Computed values

monoclinic copper tungstate (C2/c, monoclinic) by r²SCAN+U -> shear modulus G 7 GPa, modulus of elasticity 13 GPa
monoclinic CoMnIn$_2$O$_6$ (Pm, monoclinic) by r²SCAN+U -> shear modulus G 69 GPa, modulus of elasticity 185 GPa
tetragonal Zr$_2$Sb$_2$O$_7$ (P4$_2$/ncm, tetragonal) by r²SCAN -> shear modulus G 55 GPa, modulus of elasticity 148 GPa
trigonal Ta$_3$Mo$_2$C$_4$ (P$\bar{3}$m1, trigonal) by r²SCAN -> shear modulus G 142 GPa, modulus of elasticity 369 GPa